DFT results

gas-phase dissociative electron attachment e⁻ + MoCp(OMe) → Mo(OMe)⁻ + Cp; PBE0-D3(BJ)//ωB97X-D3(BJ) (remark: not checked against measurements); thermodynamic energy threshold E_thr at 0 K 3.56 eV
product complex (PC) for Rh(CH2CHCH2)3 + HCOOH → Rh(CH2CHCH2)2(HCOO) + CH3CHCH2 (protolysis, gas phase), spin singlet; PW6B95-D3(BJ)//ωB97X-D3(BJ) (remark: not checked against measurements); enthalpy at 298 K with respect to the infinitely separated reactants -60.4 kJ/mol
NiSi [No. 62], MnP prototype, b < a < c setting, [101] tensile loading, other stresses relaxed to zero; r2SCAN; volume change at 1% tensile strain 0.4 %; volume change at 2.5% tensile strain 1.0 %; volume change at 3.1% tensile strain 1.2 %; volume change at 3.8% tensile strain 1.3 %
gas-phase reaction Pd(Me-amd)2 + H2O → Pd(OH)(Me-amd) + HMe-amd, Me-amd: N,N'-dimethylacetamidinato; ωB97M-V//PBE0-D3(BJ) (remark: not checked against measurements); molar enthalpy of reaction, Δ_rH_m, at 298 K 131.2 kJ/mol; free energy change ΔG for the reaction at 298 K, 1 bar 116 kJ/mol; free energy change ΔG for the reaction at 500 K, 1 bar 103 kJ/mol; free energy change ΔG for the reaction at 700 K, 1 bar 88 kJ/mol
rutile TiO2, V_{O}–Al_{Ti} pair, charge +2, spin 1/2, about C1 symmetry, nucleus: O with 2 Ti at 1.89 to 2.07 Å and 1 Al at 1.90 Å, 2.57 Å from the atom with the most spin; HSE06; ¹⁷O HFC principal value Aii (lowest in magnitude) -1.65 MHz; principal component of A(¹⁷O) with the second-largest magnitude -1.95 MHz; ¹⁷O principal hyperfine coupling constant (largest in magnitude) -22.3 MHz; core-polarization contribution to the ¹⁷O isotropic hyperfine coupling constant 5.57 MHz
2H-WS2 (space group P63/mmc) with As replacing 1% of the S atoms (3.7×10²⁰ cm⁻³), ordered uncharged dopants in a bulk layered crystal, r2SCAN+rVV10-optimized lattice of the undoped material, spin-orbit effects ignored; r2SCAN on r2SCAN+rVV10 geometries (remark: not checked against measurements); computed EC − EV of the undoped host 1.149 eV
In-doped 3C-SiC (F-43m, 7.6×10²⁰ cm⁻³, 1.56% of Si sites substituted), regularly spaced neutral dopants, constrained to the pristine r2SCAN cell; r2SCAN (remark: not checked against measurements); mean linear strain ε_lin if the fixed-cell constraint were released 0.264 %; fractional lattice constant change divided by dopant number density 3.49 Å³; computed lattice-strain component of ΔEg upon doping 0.005 eV
wurtzite GaN [P63mc], Al on Ga's site next to interstitial N, charge +2, spin 1/2, about C1 symmetry, nucleus: Ga with 4 N at 1.88 to 2.12 Å, 2.62 Å from the atom with the most spin; HSE06 (remark: the isotropic part lacks core polarization); ⁶⁹Ga principal hyperfine coupling constant (smallest in magnitude) 23.0 MHz; ⁶⁹Ga principal hyperfine coupling constant (second largest in magnitude) 24.2 MHz; principal value of A(⁶⁹Ga) with the greatest magnitude 60.8 MHz
subsurface interstitial O under the Ir(111) surface, the most weakly bound atom of an adsorbed layer of 10.3 O atoms/nm² (6 per cell), with the others left on the surface, most stable site 2.15 to 4.3 Å deep; rev-vdW-DF2; lowest of the three O normal-mode frequencies in a rigid host 623 cm-1; wavenumber ν̃ of the second highest of three localised oxygen vibrations in a static lattice 635 cm-1; largest of the three oxygen vibration frequencies in the rigid-lattice approximation 661 cm-1
an isolated pair of neutral Mn and Ta atoms, lowest electronic state found, classical scattering by the repulsive part of the potential, by centre-of-mass energy; scalar-relativistic r2SCAN (remark: not checked against measurements); σm at 100 eV 3.77 Å²; σm at 300 eV 2.54 Å²; σm at 1000 eV 1.50 Å²; σm at 3000 eV 0.831 Å²
amorphous sp²-bonded BN, reaction B-N + NH3 → B-NH2 + H-N of one molecule with one B-N bond, lowest found in a search over such bonds; r2SCAN+rVV10 (remark: barely checked against measurements; the glass is a bond-switching model; probably about 0.2 eV too low, to judge by coupled cluster on molecules); TS energy (relative to the isolated molecule and bare glass) -1.13 eV
gas-phase reaction AlMe2Br → AlMeBr + Me; a collision-limit estimate on CCSD(T)//PBE0-D3(BJ) (remark: not checked against measurements); upper limit of log10 k∞ (k∞ in s⁻¹) at 200 °C -19.9; upper limit of log10 k∞ (k∞ in s⁻¹) at 300 °C -13.3; upper limit of log10 k∞ (k∞ in s⁻¹) at 400 °C -8.6
gas-phase reaction NbF4(OH) → NbF4 + OH; ωB97M-V//PBE0-D3(BJ) (remark: not checked against measurements); bond-breaking enthalpy at 298 K 412.3 kJ/mol; free energy change ΔG for the reaction at 298 K, 1 bar 367 kJ/mol; free energy change ΔG for the reaction at 500 K, 1 bar 335 kJ/mol; free energy change ΔG for the reaction at 700 K, 1 bar 304 kJ/mol
CH3CH2C(C)(O)CHCC* on Ru(10-15); rev-vdW-DF2 (remark: this method missed its lab check); formation energy relative to CH4(g), H2O(g) and H2(g) 5.54 eV
the aqueous equilibrium [MoO2(O2)(OH)]⁻ ⇌ [MoO3(O2)]²⁻ + H⁺, ligand, in any protonation state: peroxide; r2SCAN-D4/SMD//B3LYP-D4 with 12 explicit outer waters (remark: the same calculation in ωB97M-V/SMD missed its lab check; the method's mean absolute error on like measurements is 2.6 log units); ionisation constant pKa at 25 °C 5.9
α-cristobalite SiO2(101) slab bearing 4.9 single silanols (≡Si-OH) per square nanometer of surface, band of the bend of OH bonded to Ru and Si (one mode per cell) at the reacting site after the step O-H* + Ru(EtCp)(dmpd) → O-Ru(EtCp)* + Hdmpd (dmpd = 2,4-dimethylpentadienyl), lateral cell size 1.6 nm²; rev-vdW-DF2 (remark: such values missed their lab check in r2SCAN+rVV10; the product may have lower forms); harmonic vibrational frequency 949 cm-1